| Compound | Space group | Case | Theory | Remark | Highest zone-center phonon [cm-1] |
|---|---|---|---|---|---|
| FeIr7 | Fm-3m, cubic | at 20 GPa | r2SCAN | not the ground state; without LO-TO splitting | 242 |
| B2 CoAl | - | strained +1.2% in shear between [110] and [001] | HSE06 | without LO-TO splitting | 351 |
| Ru7Pd | Im-3m | - | HSEsol | without LO-TO splitting | 254 |
| cubic Hf3N4 | - | +3% [110] uniaxial strain, lateral dimensions fixed | r2SCAN | without LO-TO splitting | 695 |
| Ti3Cu4 | I4/mmm | -1% uniaxial strain along [001] | PBEsol | without LO-TO splitting | 324 |
| AgCu3Al2 | Cmmm, orthorhombic | - | EAM (force field) | doubtful: it relaxed to a cell whose proportions differ from the given one's by over 8%; without LO-TO splitting | 280 |
| PtPbBiO6 | P312 | - | r2SCAN | without LO-TO splitting | 562 |
| Ba2ZnH6 | P-3m1, trigonal | - | PBEsol+D3(BJ) | without LO-TO splitting | 1250 |